Simulation summary

Task: estimate the DD-PBE0 on HSE06 geometries result for the N–Se complex (N_As–Se_As) in cubic gallium arsenide (charge 0, spin 1/2, about Cs symmetry, nucleus: Ga with 1 N at 2.04 Å, 2 As at 2.50 Å and 1 Se at 2.70 Å, with the most spin) (remark: this charge is never the stable one; the cell is far too small for this state; the isotropic part lacks core polarization).
Answer: isotropic ⁶⁹Ga hyperfine coupling a 1031 MHz and axial ⁶⁹Ga hyperfine coupling b (A∥ = a + 2b) 0.75 MHz

Task: estimate the HSE06 result for the Ca–Mn complex (Ca_Ga–Mn_Ga) in hexagonal gallium nitride (charge +1, spin 1, about Cs symmetry, nucleus: Ga with 4 N at 1.93 to 2.07 Å, 3.17 Å from the atom with the most spin) (remark: the isotropic part lacks core polarization).
Answer: isotropic ⁶⁹Ga hyperfine coupling a 23.8 MHz and axial ⁶⁹Ga hyperfine coupling b (A∥ = a + 2b) 1.52 MHz

Q: What does HSE06 give for the C–Ge complex (C_O–Ge_Ga) in monoclinic gallium(III) oxide (charge 0, spin 1/2, on the Ga site with 4 O at a mean 1.84 Å and the O site with 3 Ga at a mean 1.87 Å, about C1 symmetry, nucleus: Ga with 1 C at 1.93 Å and 5 O at 1.97 to 2.20 Å, 1.93 Å from the atom with the most spin) (remark: the isotropic part lacks core polarization)?
A: The isotropic ⁶⁹Ga hyperfine coupling a is -192 MHz and the axial ⁶⁹Ga hyperfine coupling b (A∥ = a + 2b) is 4.68 MHz.

Q: What does DD-PBE0 on HSE06 geometries give for the N–S complex (N_P–S_P) in zincblende gallium phosphide in F-43m (charge 0, spin 1/2, about Cs symmetry, nucleus: Ga with 4 P at 2.36 to 2.37 Å, 7.33 Å from the atom with the most spin) (remark: this charge is never the stable one; rough, as it's sensitive to the k-mesh; the isotropic part lacks core polarization)?
A: The isotropic ⁶⁹Ga hyperfine coupling a is 95.6 MHz and the axial ⁶⁹Ga hyperfine coupling b (A∥ = a + 2b) is 2.20 MHz.

Q: What does HSE06 give for C on Al's site next to Ga on Al's site in alpha-Al2O3 in R-3c (charge +3, spin 1, about C1 symmetry, nucleus: Ga with 5 O at 1.84 to 2.11 Å, part of the defect, 3.36 Å from the atom with the most spin) (remark: the isotropic part lacks core polarization)?
A: The isotropic ⁶⁹Ga hyperfine coupling a is -2.72 MHz and the axial ⁶⁹Ga hyperfine coupling b (A∥ = a + 2b) is 0.28 MHz.

Task: estimate the PBEsol on HSE06 geometries result for the Ga–Mo complex (Ga_In–Mo_In) in bixbyite indium(III) oxide (charge +2, spin 1/2, on the In site with 6 O at a mean 2.19 Å and the In site with 6 O at a mean 2.19 Å, about C1 symmetry, nucleus: Ga with 5 O at 1.89 to 2.10 Å, part of the defect, 3.51 Å from the atom with the most spin) (remark: the isotropic part lacks core polarization).
Answer: isotropic ⁶⁹Ga hyperfine coupling a 42.3 MHz and axial ⁶⁹Ga hyperfine coupling b (A∥ = a + 2b) 0.35 MHz

Task: estimate the PBEsol on HSE06 geometries result for the Hf–Li complex (Hf_In–Li_Zn) in IGZO in P2/m (Ga and Zn ordered in rows, charge +1, spin 1/2, on the In site with 6 O at a mean 2.19 Å, about C1 symmetry, nucleus: Ga with 5 O at 1.86 to 2.11 Å, 1.97 Å from the atom with the most spin, the lower in isotropic coupling's size of 2 such) (remark: the isotropic part lacks core polarization).
Answer: isotropic ⁶⁹Ga hyperfine coupling a -49.3 MHz and axial ⁶⁹Ga hyperfine coupling b (A∥ = a + 2b) -0.68 MHz

Task: estimate the r2SCAN on HSE06 geometries result for the Ga–Hf complex (Ga_Zr–Hf_Zr) in m-zirconium dioxide (charge 0, spin 1/2, about C1 symmetry, nucleus: Ga with 6 O at 1.91 to 2.17 Å, part of the defect, 2.17 Å from the atom with the most spin) (remark: a lower, rearranged state exists; the isotropic part lacks core polarization; in a test radical the isotropic part was over 25% off the all-electron value).
Answer: isotropic ⁶⁹Ga hyperfine coupling a -42.3 MHz and axial ⁶⁹Ga hyperfine coupling b (A∥ = a + 2b) -0.95 MHz

Task: estimate the PBEsol on HSE06 geometries result for the Ga–F complex (Ga_Si–F_i) in 4H-silicon carbide (4H polytype, charge -1, spin 1/2, on the hexagonal site of Si, about C1 symmetry, nucleus: Ga with 3 C at 1.93 to 2.00 Å and 1 F at 1.95 Å, part of the defect, 2.51 Å from the atom with the most spin) (remark: this charge is never the stable one; the isotropic part lacks core polarization).
Answer: isotropic ⁶⁹Ga hyperfine coupling a -31.2 MHz and axial ⁶⁹Ga hyperfine coupling b (A∥ = a + 2b) 16.0 MHz

Q: What does HSE06 give for the Ga–vacancy complex (Ga_Al–V_Al) in 2H-aluminum nitride (charge 0, spin 3/2, about Cs symmetry, nucleus: Ga with 4 N at 1.92 to 1.95 Å, part of the defect, 3.75 Å from the atom with the most spin) (remark: the isotropic part lacks core polarization)?
A: The isotropic ⁶⁹Ga hyperfine coupling a is -26.7 MHz and the axial ⁶⁹Ga hyperfine coupling b (A∥ = a + 2b) is 1.05 MHz.

Q: What does r2SCAN on HSE06 geometries give for the As–Ga complex (As_Si–Ga_Si) in low quartz (silica) (charge -1, spin 1/2, about C1 symmetry, nucleus: Ga with 4 O at 1.80 to 1.82 Å, part of the defect, 3.25 Å from the atom with the most spin) (remark: this charge is never the stable one; the isotropic part lacks core polarization; in a test radical the isotropic part was over 25% off the all-electron value)?
A: The isotropic ⁶⁹Ga hyperfine coupling a is 72.1 MHz and the axial ⁶⁹Ga hyperfine coupling b (A∥ = a + 2b) is 3.49 MHz.